| Compound | Space group | Case | Functional | Remark | Result |
|---|---|---|---|---|---|
| BaIrSbO6 | P312 | (11-20) surface, 8.0 Å film | PBEsol+SOC | - | maximum site-projected spin moment 0.223 μ_B; largest magnitude of the atomic orbital moment μ<sub>L</sub> 0.359 μ_B |
| CrCo<sub>3</sub> intermetallic | - | (0001)-oriented slab, roughly 8 Å in thickness, outermost Co sites occupied by Ir | HSE06 | doubtful: the run may have ended in a false, metastable or unconverged electronic or spin state | magnetic moment per atom 1.41 μB/atom |
| monoclinic WO<sub>3</sub> | P2<sub>1</sub>/c, no. 14 | substitutional Y on the W site (site 2 of 2), substituted fraction x = 1/8 | r²SCAN+rVV10 | - | substitution energy 3.80 eV |
| Hf<sub>2</sub>CBi | P6<sub>3</sub>/mmc, no. 194 | - | PBEsol | - | E<sub>f</sub> -0.67 eV/atom |
| ScZrPSe (11-20) | R3m, no. 160 | d<sub>slab</sub> = 5.5 Å | r²SCAN+rVV10 | - | workfunction 3.61 eV |
| sodium lanthanum thallium iodide (NaLaTl<sub>2</sub>I<sub>6</sub>) | R3, no. 146 | substitutional Zn on the Na site, substituted fraction x = 1/4 | HSE06 | - | substitution energy 2.89 eV |
| YHfPt<sub>4</sub>Ga<sub>2</sub> intermetallic | P-6m2, no. 187 | (11-20) face, d<sub>slab</sub> = 6.4 Å | HSE06 | - | workfunction 4.16 eV |
| Ca<sub>3</sub>Ag<sub>2</sub>Al<sub>9</sub> intermetallic | C2/m, no. 12 | neutral N interstitial, 28-atom supercell, referenced to the pure elements | optB88-vdW | doubtful: it includes the strain energy of another functional's geometry | energy of formation -1.41 eV |
| zirconium vanadium oxide (ZrVO<sub>4</sub>) | C2/m, no. 12 | - | r²SCAN+D3(BJ) | - | E<sub>f</sub> -3.12 eV/atom |
| Hf<sub>2</sub>TaSSe<sub>5</sub> | - | neutral Hf vacancy (next to 2 S and 4 Se) in a sheet, calculated in a cell of 27 atoms | r²SCAN+D3(BJ)+SOC | doubtful | electronic density of states near the Fermi level (within about 0.4 eV) 0.245 states/eV per atom |
| Ti<sub>4</sub>Pd<sub>4</sub>Zn intermetallic | I4/mmm, no. 139 | (001) face, d<sub>slab</sub> = 5.7 Å | r2SCAN | - | electronic density of states near the Fermi level (within about 0.2 eV) 1.072 states/eV per atom |
| Pt<sub>5</sub>Ag<sub>6</sub> intermetallic | Cm, no. 8 | neutral Pt vacancy (next to 7 Ag and 5 Pt), calculated in a cell of 33 atoms | MS0 | - | electronic density of states near the Fermi level (within about 0.4 eV) 0.587 states/eV per atom |
| radium thallium tantalum oxide (Ra<sub>2</sub>TlTaO<sub>6</sub>) | Fm-3m, no. 225 | (110) face, d<sub>slab</sub> = 6.0 Å | HSE06 | - | theoretical smallest valence-to-conduction band gap at the same k-point 1.872 eV |
| CuZn3Ga | Cmcm | - | MS1 | - | electronic density of states near the Fermi level (within about 0.2 eV) 0.202 states/eV per atom |
| Na<sub>4</sub>HF<sub>3</sub> | Pm-3m, no. 221 | substitutional Ca on the Na site (next to 4 F and 2 H), substituted fraction x = 1/16 | SevenNet-l3i5 (machine-learned potential) | - | substitution energy -1.04 eV |
| Hf<sub>3</sub>TaS<sub>7</sub>Se | P3m1, no. 156 | neutral Hf vacancy (site 3 of 3), calculated in a cell of 36 atoms | vdW-DF-C09 | - | electronic density of states near the Fermi level (within about 0.4 eV) 0.309 states/eV per atom |
| ordered W<sub>0.5</sub>Mo<sub>0.5</sub>SSe | Pmn2<sub>1</sub>, no. 31 | substitutional Ta on the W site, substituted fraction x = 1/4 | r²SCAN+rVV10 | - | unit-cell edge length a 3.263 angstrom; cell length b 12.78 angstrom; length of lattice vector c 5.641 angstrom; average distance from the dopant site to its 6 nearest neighbors 2.495 angstrom; change in cell volume per atom 0.380 % |
| cesium potassium chromium bromide (Cs<sub>2</sub>KCrBr<sub>6</sub>) | Fm-3m, no. 225 | (110) face, d<sub>slab</sub> = 11.8 Å | HSE12 | - | ionization potential (IP) 6.89 eV |
| SbH4I | P4/nmm | - | rev-vdW-DF2 | - | average electron effective mass 0.67 m_e |
| V8Al3Ga | Immm | - | PBEsol | - | volume per atom 13.7 Å^3/atom |
| ZrTa2C | Cmmm | (100) surface, 7.2 Å film | r²SCAN+rVV10 | doubtful: it includes the strain energy of another functional's geometry | specific surface energy 2.54 J/m^2 |
| lithium lutetium bromide (Li<sub>3</sub>LuBr<sub>6</sub>) | C2, no. 5 | neutral Br vacancy (site 2 of 3), calculated in a cell of 30 atoms | r2SCAN | - | mean outward relaxation of the nearest neighbours around the defect 0.000 angstrom; largest host-atom relaxation distance 0.149 angstrom |
| Fe<sub>4</sub>Pt<sub>2</sub>Pd<sub>2</sub>GaSi<sub>2</sub>Ge | I4mm, no. 107 | - | PBEsol | - | E<sub>f</sub> -0.39 eV/atom |
| ruthenium arsenide (RuAs<sub>3</sub>) | P-1, no. 2 | (001) face, d<sub>slab</sub> = 19.3 Å | HSE06 | doubtful | workfunction 4.88 eV |
| IrNi<sub>3</sub> intermetallic | P4/mmm, no. 123 | (110) face, d<sub>slab</sub> = 9.2 Å | HISS | doubtful: the cells may be in different spin or electronic states, so their differences needn't come from the stated change | electronic density of states near the Fermi level (within about 0.2 eV) 0.272 states/eV per atom; spin polarisation near the Fermi level -5.75 %; maximum site-projected spin moment 1.414 μ_B |
| Cu<sub>3</sub>S<sub>2</sub>Cl<sub>2</sub> | I2<sub>1</sub>3, no. 199 | - | MACE-MPA-0 (machine-learned potential) | - | G<sub>H</sub> 11.70 GPa; Hill Young's modulus E<sub>H</sub> 32.31 GPa; elastic stiffness constant C<sub>11</sub> 54.17 GPa; elastic stiffness constant C<sub>12</sub> 40.45 GPa; elastic stiffness constant C<sub>44</sub> 16.73 GPa; max. Γ phonon freq. (computed cell) 334.3 cm^-1 |
| Ba<sub>2</sub>PtAuAl<sub>4</sub> intermetallic | - | (010)-oriented slab, ~8 Å thick, indexed on the ordered crystal's axes, outermost Al replaced by Ga | HSE06 | - | workfunction 3.68 eV |
| sodium vanadium fluoride (NaVF<sub>4</sub>) | P2<sub>1</sub>/c, no. 14 | (001) face, d<sub>slab</sub> = 3.7 Å | PBEsol | - | EA 3.13 eV |
| Mg<sub>2</sub>Pb<sub>3</sub>S<sub>3</sub>Se<sub>2</sub> (11-20) | R-3m, no. 166 | d<sub>slab</sub> = 4.0 Å | PBEsol | - | specific surface energy 0.27 J/m^2 |
| HfTeSe<sub>4</sub> | P2/m, no. 10 | two-dimensional (2D) nanosheet, 2L | vdW-DF2 | - | ionization potential (IP) 5.93 eV |
| MoNiAs | P-62m | Ge substituting for As (3-fold site), 1 in 9 | HSE06 | - | electronic density of states near the Fermi level (within about 0.4 eV) 0.483 states/eV per atom |
| InAl2AsSb2 | Imm2 | (010) surface, 19.4 Å film | PBEsol+SOC | - | EA 4.24 eV |